DFT results

PBEsol with spin–orbit coupling predicts that ZnNb2Hf2 in I4/mmm has a bulk resistivity at room temperature of 34 micro-ohm cm.
PBEsol with spin–orbit coupling predicts that B2 AlIr has a bulk resistivity at room temperature of 5 micro-ohm cm.
r2SCAN meta-GGA gives InRh2La2 in P4/mbm a bulk resistivity at room temperature of 130 micro-ohm cm.
r2SCAN meta-GGA predicts that GaSm3 in Pm-3m has a bulk resistivity at room temperature of 100 micro-ohm cm.